Calculated properties

r2SCAN on r2SCAN+rVV10 geometries predicts that an O atom (bonded to C) of intact adsorbed CO on buckled-dimer Si0.5Ge0.5(100)p(2×2) surface without adsorbates (coverage 0.82 × 10¹⁴ cm⁻²) (remark: one random arrangement of the alloy) has a ground-state Bader charge of O of -1.08 e.
r2SCAN on r2SCAN+rVV10 geometries gives a surface O atom (bonded to H and Si, and to Mo of the adsorbate; 3.4 Å below the adsorbate-free surface's top heavy atom) beside intact adsorbed MoCl5 on trimethylsilylated α-cristobalite SiO2(101) (2.4 OSiMe3/nm², 2.4 OH/nm²) (coverage 0.61 × 10¹⁴ cm⁻²) (remark: one of several forms of this termination) a ground-state Bader charge of O of -1.46 e and a final-state Bader charge of O, including the core-hole charge of -0.92 e.
r²SCAN predicts that F on O's site next to Hf on Zr's site in monoclinic ZrO2 in P21/c (charge +1, on the O site with 3 Zr at 2.05 to 2.16 Å, atom: O with 1 Hf at 2.07 Å and 3 Zr at 2.16 to 2.29 Å, 2.1 Å from the defect) has a ground-state Bader charge of O of -1.34 e and a shift in the QTAIM atomic charge of O from its value in the defect-free crystal of 0.02 e.
r²SCAN predicts that the carbon–tantalum complex (CO–TaHf) in HfZrO4 in Pc (-1 charge state, polar o-phase, Hf and Zr ordered on alternate (001) planes, O site with O–Hf = 2.12–2.24 Å (×2) and O–Zr = 2.15–2.26 Å (×2)) has an O Bader charge (one atom, 3.9 Å from the defect center) of -1.33 e, an O Bader charge (one atom, 4.7 Å from the defect center) of -1.33 e and an O Bader charge (one atom, 4.9 Å from the defect center) of -1.32 e.
r²SCAN gives an extra O atom in amorphous Ni50Ta50 (in one cell, at the most stable site, with nearby atoms Ta 2.13, Ta 2.21, Ta 2.22, Ta 2.25, Ta 2.25, Ta 2.27 Å away) (remark: a learned potential made the glass) an O net atomic charge (Bader partitioning) of -1.39 e, an approx. partial volume V_O of 3.2 Å^3 and a greatest distance moved by a host atom (one of the tantalum atoms) of 0.40 angstrom.
r²SCAN predicts that sodium on the strontium site (NaSr) in tetragonal SrTiO3 in I4/mcm (defect charge of -1) has a mean QTAIM charge q(O) of 6 atoms 2.7 Å from the centre of the defect of -1.30 e, a mean QTAIM charge q(O) of 6 atoms 2.9 Å from the centre of the defect of -1.30 e, a mean QTAIM charge q(Ti) of 3 atoms 3.3 Å from the centre of the defect of 2.30 e, a mean QTAIM charge q(Sr) of 2 atoms 3.9 Å from the centre of the defect of 1.63 e and a Sr Bader charge (one atom, 4.0 Å from the defect center) of 1.63 e.
r²SCAN predicts that Al on La's site next to N on O's site in hexagonal La2O3 in P-3m1 (charge -1, on the O site with 4 La at 2.37 to 2.45 Å) has an O Bader charge (one atom, 2.2 Å from the defect center) of -1.48 e, a mean QTAIM charge q(O) of 2 atoms 2.4 Å from the centre of the defect of -1.52 e, a La Bader charge (one atom, 2.7 Å from the defect center) of 2.02 e, a mean QTAIM charge q(La) of 2 atoms 3.1 Å from the centre of the defect of 2.04 e, a mean QTAIM charge q(O) of 2 atoms 3.4 Å from the centre of the defect of -1.41 e and an O Bader charge (one atom, 3.5 Å from the defect center) of -1.36 e.
r2SCAN on r2SCAN+rVV10 geometries gives a surface O atom (bonded to H and Hf, and to Hf of the adsorbate; accepting an H bond from O, donating an H bond to O; 2.3 Å below the adsorbate-free surface's top heavy atom) beside the adsorbed product of the step O-H* + O-Hf(C5H5)(NMe2)2* → (O)2Hf(C5H5)(NMe2)* + HNMe2 (earlier: HfCp(NMe2)3 binds at O-H and loses NMe2 as HNMe2) on amorphous HfO2 with 6.7 OH per nm² (coverage 0.84 per nm²) (remark: one small patch, and a learned potential made the glass; the product may have lower forms) a ground-state Bader charge of O of -1.31 e and a final-state Bader charge of O, including the core-hole charge of -0.82 e.
r²SCAN gives Al on Ga's site next to Zn on Ga's site in β-Ga2O3 in C2/m (charge -1, on the Ga site with 6 O at 1.94 to 2.07 Å, atom: O with 1 Ga at 1.81 Å, 1 Al at 1.84 Å and 1 Zn at 2.03 Å, 1.8 Å from the defect) a ground-state Bader charge of O of -1.41 e and a shift in the QTAIM atomic charge of O from its value in the defect-free crystal of -0.11 e.
r²SCAN predicts that the germanium–silicon complex (GeY–SiY) in cubic Y2O3 in Ia-3 (charge 0, on the Y site with 6 O at 2.25 to 2.33 Å and the Y site with 6 O at 2.28 Å, atom: O with 1 Si at 1.65 Å and 2 Y at 2.46 to 2.54 Å, 1.6 Å from the defect) has a ground-state Bader charge of O of -1.59 e and a shift in the QTAIM atomic charge of O from its value in the defect-free crystal of -0.12 e.
r²SCAN predicts that carbon on the oxygen site (CO) in α-Al2O3 in R-3c (defect charge of +4) (remark: metastable, as the same atoms form a lower defect) has a mean QTAIM charge q(O) of 2 atoms 2.6 Å from the centre of the defect of -1.65 e, an O Bader charge (one atom, 2.7 Å from the defect center) of -1.65 e, an Al Bader charge (one atom, 2.8 Å from the defect center) of 2.49 e, an O Bader charge (one atom, 2.9 Å from the defect center) of -1.67 e, an O Bader charge (one atom, 3.0 Å from the defect center) of -1.67 e and an O Bader charge (one atom, 3.1 Å from the defect center) of -1.67 e.
r²SCAN gives O_C at the (111) CTB in C in Fd-3m (defect charge of 0) an oxygen Bader net charge at the nearest site to the fault plane of -1.08 e, a nearest-neighbor distance of O on the site nearest the fault plane of 1.423 angstrom, a Q_Bader(O), far from the fault of -1.08 e, a shortest bond length of O in the bulk-like region away from the fault of 1.421 angstrom and a ΔV_rel at a site remote from the fault plane of 4.3 Å^3.
r2SCAN on r2SCAN+rVV10 geometries predicts that an O atom (in Cl2OV; bonded to V) of the adsorbed product of the step Si-H* + VOCl3 → Si-VOCl2* + HCl on (2×1)-reconstructed Si(100) surface with each dimer atom capped by one H (coverage 0.85 × 10¹⁴ cm⁻²) (remark: the product may have lower forms; less sure, as electrons probably drifted into a level that the hole pulls down) has a final-state Bader charge of O, including the core-hole charge of -0.53 e and a screening electrons gained by the adsorbate with the core hole (Bader count, which overstates charge transfer) of 0.59.
r2SCAN on r2SCAN+rVV10 geometries predicts that an O atom (in O2; bonded to O, and to Ge of the surface; one of 2 alike) of reacted O2 (inserted into a surface Ge-Ge bond) on (2×1)-reconstructed Ge(100) surface with each dimer atom capped by one H (coverage 0.78 × 10¹⁴ cm⁻²) (remark: other products may be lower) has a ground-state Bader charge of O of -0.62 e and a max–min spread in initial-state O 1s chemical shifts among like atoms of 0.10 eV.
r2SCAN on r2SCAN+rVV10 geometries gives an O atom (in HOZn; bonded to H and Zn, and to Zn of the surface) of the adsorbed product of the step O-ZnMe* + H2O → O-Zn(OH)* + CH4 (earlier: ZnMe2 binds at O-H and loses Me as CH4) on hydroxylated wurtzite ZnO(0001), with 5.6 bridging OH per nm² (coverage 0.92 per nm²) (remark: the slab has an unscreened polarization field; the product may have lower forms) a ground-state Bader charge of O of -1.27 e, a final-state Bader charge of O, including the core-hole charge of -0.86 e and a screening electrons gained by the adsorbate with the core hole (Bader count, which overstates charge transfer) of 0.32.
r2SCAN on r2SCAN+rVV10 geometries predicts that a surface O atom (bonded to 3 Ti; 0.2 Å below the adsorbate-free surface's top heavy atom) beside the adsorbed product of the step O-H* + AlMe3 → O-AlMe2* + CH4 on (111) surface of TiN with a full oxygen overlayer where the next nitrogen layer would lie and hydrogen on every third oxygen atom (coverage 1.08 × 10¹⁴ cm⁻²) (remark: an idealized termination; the product may have lower forms) has a ground-state Bader charge of O of -1.20 e and a final-state Bader charge of O, including the core-hole charge of -0.80 e.